Simulation summary

rev-vdW-DF2 gives an ordered monolayer of the carboxylic acid C5H10O2 (R-COOH → RCOO* + ½ H2, R = butyl) on clean ruthenium (0001) surface (2-molecule cell, 4.54 molecules/nm²) (remark: this kind of calculation missed its lab check; such tilts were far too large) an average angle between the molecular tails and the surface normal of 51.5 °. r2SCAN on r2SCAN+rVV10 geometries gives a surface Si atom (bonded to 2 Si, and to 2 F of the adsorbate; 1.1 Å above the adsorbate-free surface's top heavy atom) beside reacted SF4 (split into F2S (on Si) and 2 × F (on Si)) on dimerized Si(100) (2×1) with a monolayer of H, one on each dimer atom (adsorbed at an areal density of 0.85/nm²) (remark: other products may be lower) a Bader effective charge of silicon in the ground state of 1.54 e and a QTAIM charge of Si in the presence of the core hole, including the hole's charge of 0.99 e. LAK with a full core hole on r2SCAN geometries predicts that an O atom (neighbours Ga at 1.85 Å (which has 4 O), In at 2.15 Å (6 O), In at 2.37 Å (4 O), In at 2.44 Å (4 O); 3.06 Å from the defect) at an O vacancy (charge 0; the missing O was bonded to 2 In and 1 Zn; nearest metals In at 1.7 Å, In at 2.0 Å, Zn at 2.6 Å, Ga at 3.4 Å and Ga at 3.7 Å) in amorphous InGaZnO4 (1 eV broadening, energy scale calibrated to ZnO's measured peak) (remark: not checked against measurements; a learned potential made the glass) has an O K-edge XAS peak cross-section (1st of 4 peaks) of 0.87 Mb, an O K-edge XAS intensity at the top of peak 2 of 4 (as a cross section) of 0.87 Mb, an O K-edge XANES intensity at the top of peak 3 of 4 (as a cross section) of 0.63 Mb and a cross section at the 4th of 4 maxima in the O K-edge XANES of 0.35 Mb. PBEsol ΔSCF on r2SCAN+rVV10 geometries gives a C atom (bonded to 3 H and Si; one of 3 alike) of intact adsorbed SiMe3Cl on fluorinated monoclinic HfO2(-111), with 18.3 F per nm² (coverage 0.76 per nm²) (remark: not checked against measurements; the surface is metastable, as it has a lower form; a bond of the surface opens) a core-level shift (CLS) of C 1s relative to the C atom with 3 H and one Si as nearest neighbors in the free Me3SiCl molecule of 0.74 eV.